DFT results

Formula	System	Theory	Remark	Result
α-cristobalite SiO2(101) with 4.9 single silanols per nm²	reaction O-Ta(NMe2)4* + H2O → O-Ta(NMe2)3(OH)* + HNMe2 (co-reactant's ligand exchange; following O-H* + Ta(NMe2)5 → O-Ta(NMe2)4* + HNMe2; the grafted Ta is bonded to one O of the surface), 1.63 nm² cell	HSE06-D3(BJ)//r2SCAN+rVV10	not checked against measurements	ΔE_ads before reaction (negative if bound) -0.68 eV; reaction energy from separated reactants to separated products -0.39 eV; energy of reaction from isolated reactants to isolated products, at the best site identified -0.66 eV; reaction energy excluding product desorption (separated reactants to adsorbed products) -1.32 eV; energy of desorption of the gaseous product 0.93 eV
Cl/Si(100)-(2×1) with Cl-Si-Si-Cl dimers	etch step (*Si)2(*SiCl)SiCl + H2O(g) → (*Si)2SiCl(OH) + *SiHCl (H2O breaking the Si-Si dimer bond), 1.18 nm² surface cell	RPBE//r2SCAN+rVV10	not checked against measurements	energy of adsorption before reaction (negative = favourable) 0.46 eV; ΔE (separated reactants → product) 0.63 eV
NH2/NH-terminated β-Si3N4(0001) (6.0 NH2/nm², 6.0 NH/nm²)	etch step (*N)2(*NH)Si(CF3) + HCl(g) → (*N)2(*NH)SiCl + CHF3(g) (HCl replacing CF3), 1.50 nm² surface cell	HSE06-D3(BJ)//r2SCAN+rVV10 with a CCSD(T) cluster correction	not checked against measurements	energy of adsorption before reaction (negative = favourable) -0.21 eV; reaction energy from separated reactants to separated products -1.34 eV; final-state energy relative to the separated reactants (products still adsorbed) -1.66 eV; desorption energy E_des of the volatile product 0.32 eV
Ge(100)-(2×1), with one SH and one H on each dimer, and every SH on the same side of the row	reaction S-H* + MoO2Cl2 → S-MoO2Cl* + HCl (first ligand exchange), 1.28 nm² cell	HSE06-D3(BJ)//r2SCAN+rVV10	not checked against measurements	ΔE_ads before reaction (negative if bound) -0.83 eV; reaction energy from separated reactants to separated products -0.29 eV; energy of reaction from isolated reactants to isolated products, at the best site identified -0.38 eV; reaction energy excluding product desorption (separated reactants to adsorbed products) -0.36 eV; energy of desorption of the gaseous product 0.07 eV